Calculated properties

Compound	Symmetry	System	Method	ρ(300 K) [micro-ohm cm]
YPt₆B₂	P6/mmm	at the lattice parameters of CaPt₆B₂	r²SCAN	8.3